According to r²SCAN+rVV10 shifted to the HSE06 gap, potassium astatide [Fm-3m, no. 225] has an optical absorption edge at 10 μm⁻¹ (direct transitions only) of 4.80 eV, a direct optical absorption coefficient α at λ = 589 nm of 0.00 per μm and a theoretical maximum power conversion efficiency of a 0.5 μm thick solar cell from direct absorption of 0.0 %. According to r²SCAN+U+rVV10, KNiBr3 [Pnma, no. 62] has a maximum local spin magnetic moment μ_spin within a sphere of 1.64 Bohr magnetons and a ΔE (lowest non-altermagnetic order minus lowest altermagnetic order) of -0.2 meV per magnetic atom. At the r2SCAN level, AgScSbS4 [Imma, no. 74] shows a reflectivity for light of wavelength 450 nm of 27 %, a reflectivity for light of wavelength 550 nm of 30 %, a reflectivity for light of wavelength 633 nm of 25 % and a reflectivity for light of wavelength 650 nm of 24 %. According to r2SCAN, β-diniobium carbide has an average interband dielectric loss factor ε″ over the 800–2500 nm band of 35.